{"compound": "(11-20) ordered ZnS0.5Se0.5 surface", "space_group": "P3m1", "system": "t_film = 9.9 Å", "method": "PBE", "IP [eV]": 5.90}
{"compound": "(010) zirconium dioxide surface", "space_group": "Pnma", "system": "t_film = 5.1 Å", "method": "AM05", "IP [eV]": 5.57}